We ran r²SCAN+rVV10 on one H2O molecule in amorphous-phase As₂Se₃ (at the bottleneck of one simulation cell, centered 2.43 Å from the nearest atom of the unperturbed glass, shortest guest–host contact H···Se 2.66 Å) (remark: not checked against measurements; a learned potential made the glass; a lower path may be missing) and found that its barrier to permeation (highest point of the easiest path through the glass, relative to the free gas) is 0.06 eV, its barrier to diffusion (highest point of the easiest path through the glass, relative to the lowest site) is 0.71 eV and its zero-point correction to the barrier to permeation is 0.06 eV.